First-principles data

Task: estimate the HSE06 hybrid DFT result for F on O's site in amorphous In-Ga-Zn oxide (In:Ga:Zn = 4:1:1) (remark: a learned potential made the glass; not checked against measurements; the sites that gave a value needn't be typical; some of the neutral vacancies are shallow in r2SCAN, and may ionise in a larger cell).
Answer: standard deviation over sites of the Fermi level, counted upwards from the conduction band minimum, at which the ion takes two electrons and parts into a neutral O vacancy and a distant ion (charge +1) 0.10 eV

Task: estimate the ωB97M-V//ωB97X-D3(BJ) result for the gas-phase dissociative electron attachment e⁻ + Hf(OMe)4(NMe3) → Hf(OMe)3(NMe3) + OCH3⁻ (remark: not checked against measurements).
Answer: thermochemical threshold at 0 K 3.73 eV